Calculations on InGaAl₂S₅O (No. 1) with DFT-r2SCAN (remark: doubtful) yield an electron effective mass of 0.24 m_0.
With r2SCAN+rVV10, we obtain for Ba2ZrPbO6 (Fm-3m) (-3% biaxial strain in the (001) plane, other dimensions held) (remark: doubtful) an electron effective mass of 0.37 m_0.
With DFT-PBEsol, we obtain for ordered Cd₀.₅Zn₀.₅S (No. 156) (+3% (0001) biaxial strain, out-of-plane dimension fixed) an electron effective mass of 0.13 m_0.
Calculations on ordered YSc₀.₅In₀.₂₅Ga₀.₂₅N₂ (No. 8) (ε_biax = -1.2% in the (001) plane) with DFT-PBEsol yield an electron effective mass of 0.29 m_0.
With TASK, we obtain for ZrS2 (P-3m1) (-1% biaxial strain in the (0001) plane) an electron effective mass of 0.59 m_0.
With GFN1-xTB (tight binding), we obtain for ordered Sn₀.₁₂₅Si₀.₈₇₅C (No. 156) an electron effective mass of 0.75 m_0.
With DFT-r2SCAN, we obtain for MgCdZnO₃ (No. 156) an electron effective mass of 0.27 m_0.
Calculations on LaYAl₂O₆ (No. 121) with DFT-PBE yield an electron effective mass of 0.66 m_0.
With DFT (LDA), we obtain for MgPbO₂ (No. 99) (in the unit cell of MgSnO₂) an electron effective mass of 0.36 m_0.
With DFT-PBEsol, we obtain for Mg2SnSiN4 (I-4) an electron effective mass of 0.26 m_0.
With revTPSS, we obtain for ordered Sn₀.₅Ge₀.₅O₂ (No. 30) (ε_biax = -3% in the (001) plane) an electron effective mass of 0.21 m_0.
With r2SCAN+rVV10, we obtain for SnCdO₂ (No. 99) (in the unit cell of SnZnO₂) an electron effective mass of 0.34 m_0.
Calculations on GaB₃N₂As₂ (No. 25) with DFT-r2SCAN yield an electron effective mass of 0.50 m_0.
With DFT (LDA), we obtain for LiCNS (P63mc) (remark: doubtful) an electron effective mass of 0.82 m_0.
Calculations on wurtzite MgSe (P63mc) (+1.8% shear strain between [0001] and [11-20]) with DFT (LDA) yield an electron effective mass of 0.18 m_0.
With DFT-PBE, we obtain for ordered W₀.₅Mo₀.₅O₃ (No. 51) (remark: doubtful: the gap is so narrow that the bands may be inverted) an electron effective mass of 0.23 m_0.
Calculations on Be₂YN₂Cl (No. 187) (ε_biax = +1.6% in the (0001) plane) with GLLB-SC yield an electron effective mass of 1.21 m_0.
Calculations on AlB₃N₄ (No. 156) with DFT-PBE yield an electron effective mass of 0.74 m_0.
Calculations on Si2N2O (Cmc21) with DFT-r2SCAN yield an electron effective mass of 0.46 m_0.
Calculations on Zn2SnO4 (Pbam) with LAK yield an electron effective mass of 0.23 m_0. Measurements on Zn2SnO4 (Fd-3m) find an electron mass of 0.23 m_e.
Calculations on La₃AlO₆ (No. 148) with DFT-PBE yield an electron effective mass of 1.92 m_0.
Calculations on CsKMgSe2 (P-4m2) with DFT-r2SCAN yield an electron effective mass of 0.32 m_0.
Calculations on a sheet of Bi2Te2Se with DFT-PBEsol yield an electron effective mass of 0.09 m_0.
With GLLB-SC, we obtain for ordered ScIn₀.₅Ga₀.₅Se₃ (No. 146) (ε_biax = -2% in the (0001) plane) an electron effective mass of 0.52 m_0.